Computed values

crystal & space group & case & method & remark & initial-state chemical shift of the silicon 2p binding energy for one atom 1.5 Å from the centre of the defect, referenced to the perfect lattice [eV] & initial-state chemical shift of the silicon 2p binding energy for one atom 1.8 Å from the centre of the defect, referenced to the perfect lattice [eV] & initial-state Si 2p core-level shift (CLS) in binding energy vs. pristine bulk, mean over 2 atoms 2.3 Å from the defect centre [eV] & initial-state Si 2p core-level binding-energy shift relative to the perfect crystal (single atom 2.6 Å from the defect center, lower value of the 2 inequivalent sites at that distance) [eV] & initial-state chemical shift of the silicon 2p binding energy, referenced to the perfect lattice, for the atom with the higher value of 2 distinct kinds lying 2.6 Å from the centre of the defect [eV] & initial-state chemical shift of the silicon 2p binding energy for one atom 3.0 Å from the centre of the defect, referenced to the perfect lattice [eV] \\
\hline
4H-silicon carbide & P6₃mc & Si_C-O_C associate, 4H polytype, charge 0, on the C site with 4 Si at 1.89 Å & r2SCAN & such values missed their lab check; the frozen core may make Si's shifts 10 to 20% too large & -2.52 & -0.70 & 0.49 & -0.57 & -0.51 & 0.08 \\